According to PET-OMAD-S (machine-learned potential), scheelite zirconium orthogermanate has an incompressibility of 218 GPa. In the lab, it shows a bulk modulus of 238 GPa.

At the GGA-PBEsol level, cubic Cd₃Te₂Cl₂ (I2₁3, no. 199) shows an incompressibility of 15 GPa.

According to PET-OMAD-S (machine-learned potential), LuCuGa (P63/mmc) has an incompressibility of 84 GPa.

According to GGA-PBEsol, ScZnAlO4 (Imma) has an incompressibility of 175 GPa.